fcc palladium, ε_[110] = +2.4%, uniaxial / MACE-MPA-0 (machine-learned potential) / E(ε) − E(0) 2.968 meV atom⁻¹ / uniaxial stress (+ tensile, − compressive) 2.363 GPa
beta-Ga2Se3 (space group Cc), +0.8% biaxial strain in the (001) plane / GGA-PBEsol / E(ε) − E(0) 0.724 meV atom⁻¹ / average in-plane stress (tensile positive) 0.582 GPa